Calculated properties

LDA gives PbGe2SiSe5 (Cm) (remark: doubtful: it includes the strain energy of another functional's geometry) a ΔHf of -0.17 eV atom⁻¹.
RPBE gives RuNi₃Si₈ (#65) a ΔHf of -0.28 eV atom⁻¹.